First-principles data

r2SCAN ΔSCF predicts that a metal with a share of the trapped electrons at interstitial H (charge -1; with two electrons trapped on metals) in low-density non-crystalline InGaZnO4 (mass density 4.75 g/cm³) (remark: not checked against measurements; a learned potential made the glass; without the cell's charged background, about 0.2 eV higher per unit of positive charge; some sites may ionize in a larger cell; most sites include a lasting rearrangement of the glass; most sites are probably less stable than at charge +1) has a Ga 2p XPS binding-energy shift from the element's average in the defect-free film (mean over 5 Ga-occupied sites) of -0.74 eV, a minimum Ga 2p core-level binding-energy shift over 5 Ga sites (relative to the Ga mean in the defect-free film) of -1.06 eV and a Ga 2p core-level binding energy shift relative to the Ga average in the defect-free film (maximum over 5 sites where the atom is Ga) of -0.52 eV.